First-principles data

* gas-phase dissociation Mo(allyl)(CO) → Mo(allyl) + CO: ωB97M-V//ωB97X-D3(BJ) (remark: not checked against measurements; a ground state's spin is unsure) BDE at 0 K 1.44 eV
* TaCl3(NH2) + Cl channel of gas-phase TaCl4(NH2) dissociation: B2GP-PLYP-D3(BJ)//ωB97X-D3(BJ) (remark: not checked against measurements) BDE at 0 K 4.02 eV
* gas-phase dissociation Al(iBu)2 → Al(iBu) + iBu: B2GP-PLYP-D3(BJ)//ωB97X-D3(BJ) (remark: not checked against measurements) BDE at 0 K 1.78 eV
* Co(CO)(NO)(PF3)(g) dissociating to Co(NO)(PF3)(g) and CO(g): B2GP-PLYP-D3(BJ)//ωB97X-D3(BJ) (remark: not checked against measurements) BDE at 0 K 1.59 eV
* gas-phase dissociation HfCp(OMe)3 → HfCp(OMe)2 + OCH3: B2GP-PLYP-D3(BJ)//ωB97X-D3(BJ) (remark: not checked against measurements) BDE at 0 K 4.94 eV
* Ni(OH) + Cl channel of gas-phase NiCl(OH) dissociation: PBE0-D3(BJ)//ωB97X-D3(BJ) (remark: not checked against measurements) BDE at 0 K 4.26 eV
* Ta(SiCl3)Cl3 + Cl channel of gas-phase Ta(SiCl3)Cl4 dissociation: r2SCAN-D4//ωB97X-D3(BJ) (remark: not checked against measurements) BDE at 0 K 3.86 eV
* gas-phase dissociation SiMe2(NHMe) → SiMe2 + NHMe: r2SCAN-D4//ωB97X-D3(BJ) (remark: not checked against measurements) BDE at 0 K 3.26 eV
* ZrHCl + H channel of gas-phase ZrH2Cl dissociation: CCSD(T)//ωB97X-D3(BJ) (remark: not checked against measurements; a structure keeps a stray imaginary mode) BDE at 0 K 3.17 eV
* gas-phase dissociation AlMe(nPr) → Al(nPr) + CH3: CCSD(T)//ωB97X-D3(BJ) (remark: not checked against measurements) BDE at 0 K 1.86 eV
* CH2FCF + F channel of gas-phase CH2FCF2 dissociation, parent molecule: 1,1,2-trifluoroethyl radical: ωB97M-V//ωB97X-D3(BJ) (remark: not checked against measurements) BDE at 0 K 4.53 eV
* gas-phase dissociation Cu(acac)(N2) → Cu(N2) + acac, acac: acetylacetonato: B2GP-PLYP-D3(BJ)//ωB97X-D3(BJ) (remark: not checked against measurements; a ligand is only loosely held, with no true bond) BDE at 0 K 4.36 eV